Computed values

Formula, Symmetry, System, Theory, Remark, Result
VW₄, I4/mmm, -, DFT-r2SCAN, -, bulk modulus B 297 GPa
Ca6Dy4As6S3, C2/m, -, DFT-r2SCAN, -, density 4.79 g/cc; energy relative to competing phases 91 meV per atom
(NH₄)₆Tl₃Mg₈RuF₂₇, R3̄, (101̄1) surface plane, DFT-r2SCAN, -, surface energy σ 0.76 J m⁻²
CsRb₂SeF, Pna2₁, -, DFT-r2SCAN, -, net magnetization 0.00 μB/atom
Zn₂SiO₅, Imm2, (110) surface plane, DFT-r2SCAN, -, surface energy σ 1.06 J m⁻²
Cs₄Ni₂Te₅S, P1, "gap: HSE06, wavelength: 589, thickness: 500", "r2SCAN with spin-orbit coupling, by independent particles and with the shift to HSE06's gap", -, polarization anisotropy of the absorption onset with spin-orbit coupling 0.16 eV; maximum theoretical photovoltaic efficiency of a 500 nm thick absorber layer including spin-orbit coupling 30.2 %; electronic part of the relative permittivity at the IPA level with spin-orbit effects 7.14
Zn₂In₂GaAs₃Te₂, C2, -, r2SCAN+rVV10, -, cell volume per atom 27.0 Å^3/atom
Ba₃ZnO₄, I4̄3d, -, DFT-r2SCAN, -, theoretical VBM–CBM gap 3.53 eV
FeCuAl₂, Fm3̄m, "(110) surface plane, slab: large", DFT-r2SCAN, -, adsorption energy E_ads of H at the r2SCAN level -0.28 eV; CH₃ adsorption energy using the regularized-restored SCAN (r²SCAN) functional 0.84 eV; atomic hydrogen adsorption energy minus CH₃ adsorption energy from the r²SCAN meta-GGA -1.12 eV
cadmium pyroniobate, Ima2, (011) surface plane, DFT-r2SCAN, may be polar, surface energy σ 1.39 J m⁻²
PtCu, P4/mmm, (201) surface, DFT-r2SCAN, -, surface energy σ 1.86 J m⁻²
AgSbS, Pnma, -, r2SCAN+rVV10, -, rigidity modulus 10 GPa; modulus of elasticity 28 GPa